| Formula | Space group | Case | Method | Remark | Result |
|---|---|---|---|---|---|
| NiSi2 (nickel silicide) | Fm-3m, No. 225 | Co_Si defect | PBEsol on r²SCAN geometries | not checked against measurements | solution energy of Co relative to bulk Co and bulk Si -0.22 eV |
| P42/mnm phase of SnO2 containing 1.1×10²¹ selenium atoms per cm³ in place of 4.17% of its tin atoms | - | non-SOC calculation, ordered array of neutral impurities, host at its undoped r2SCAN lattice constants | HSE06 on r²SCAN geometries | not checked against measurements | relative conduction band velocity at E_F assuming one electron per dopant (doped over undoped, with the dopant-array band-folding correction) 0.91; spectral weight retained by the unfolded CB at the energy that one electron per dopant would fill it to 87 %; Se contribution to the conduction band at the energy reached by filling it with one electron per dopant 2.5 %; CB weight on replaced host atom (undoped, at E_F for n = N_dopant) 2.3 % |